Calculated properties

Formula  Symmetry  System  Functional  Remark  Result  measured
Ag2CdSnTe4  I-42m  +2% uniaxial strain along [001]  HSE  -  onset of strong absorption (10 per μm) 1.456 eV; reflectance at 589 nm 28.30 %; refractive index at 589 nm 2.938; extinction coefficient at 589 nm 0.940; refractive index at 193 nm 1.645; extinction coefficient at 193 nm 2.027  -
orthorhombic LiAlSe2 (lithium aluminum selenide)  Aem2  -  DSH  -  onset of strong absorption (10 per μm) 4.988 eV; reflectance at 589 nm 13.74 %; refractive index at 589 nm 2.178; extinction coefficient at 589 nm 0.000; refractive index at 193 nm 3.079; extinction coefficient at 193 nm 1.172  -
CO2  R-3m  at 0.5 GPa  DD-PBE0  doubtful: the result may have an error that comes from the set-up or the analysis  onset of strong absorption (10 per μm) 13.71 eV; reflectance at 589 nm 2.965 %; refractive index at 589 nm 1.416; refractive index at 193 nm 1.466  CO2 (cubic) at ambient pressure: refractive index 1.4 (at 589 nm, solid CO2)
CuSiAsS  R3m  -  PBE0  -  onset of strong absorption (10 per μm) 2.870 eV; reflectance at 589 nm 26.89 %; refractive index at 589 nm 3.153; extinction coefficient at 589 nm 0.059; refractive index at 193 nm 2.215; extinction coefficient at 193 nm 2.160  -
CuAu-type CuInS<sub>2</sub>  -  -  LAK  -  onset of strong absorption (10 per μm) 2.049 eV; reflectance at 589 nm 23.51 %; refractive index at 589 nm 2.772; extinction coefficient at 589 nm 0.517; refractive index at 193 nm 2.244; extinction coefficient at 193 nm 1.676  CuInS2 (chalcopyrite, I-42d): refractive index 2.6
ZrSeTe  I2<sub>1</sub>2<sub>1</sub>2<sub>1</sub>  -  mBJ  -  onset of strong absorption (10 per μm) 2.018 eV; reflectance at 589 nm 30.38 %; refractive index at 589 nm 3.361; extinction coefficient at 589 nm 0.539; refractive index at 193 nm 1.273; extinction coefficient at 193 nm 1.175  -
AgSbS<sub>2</sub>  Pnma  -  GW (G₀W₀@PBE)  -  onset of strong absorption (10 per μm) 2.354 eV; reflectance at 589 nm 34.61 %; refractive index at 589 nm 3.856; extinction coefficient at 589 nm 0.076; refractive index at 193 nm 1.911; extinction coefficient at 193 nm 1.755  -
CuScS<sub>2</sub>  P-4m2  -  HSE  -  onset of strong absorption (10 per μm) 3.269 eV; reflectance at 589 nm 20.46 %; refractive index at 589 nm 2.652; extinction coefficient at 589 nm 0.000; refractive index at 193 nm 2.162; extinction coefficient at 193 nm 1.190  -
perovskite MgGeO<sub>3</sub>  -  -  r²SCANh  -  onset of strong absorption (10 per μm) 5.513 eV; reflectance at 589 nm 9.098 %; refractive index at 589 nm 1.864; extinction coefficient at 589 nm 0.000; refractive index at 193 nm 2.111; extinction coefficient at 193 nm 0.272  MgGeO3 (phase not stated): refractive index 1.759 (at 589 nm, greatest principal value)
BiF3  Cmcm  -  HSE06+D3  -  onset of strong absorption (10 per μm) 6.870 eV; reflectance at 589 nm 7.487 %; refractive index at 589 nm 1.753; extinction coefficient at 589 nm 0.000; refractive index at 193 nm 2.266; extinction coefficient at 193 nm 0.007  BiF3 (cubic, Fm-3m): refractive index 1.74 (at 589 nm)
Zn<sub>8</sub>S<sub>5</sub>Se<sub>2</sub>Te  P3m1  -  TASK  -  onset of strong absorption (10 per μm) 4.340 eV; reflectance at 589 nm 16.11 %; refractive index at 589 nm 2.341; extinction coefficient at 589 nm 0.006; refractive index at 193 nm 2.953; extinction coefficient at 193 nm 1.373  -
LuBiC<sub>3</sub>N<sub>6</sub>  R3  -  mTASK  -  onset of strong absorption (10 per μm) 4.253 eV; reflectance at 589 nm 11.61 %; refractive index at 589 nm 2.034; extinction coefficient at 589 nm 0.000; refractive index at 193 nm 1.782; extinction coefficient at 193 nm 0.985  -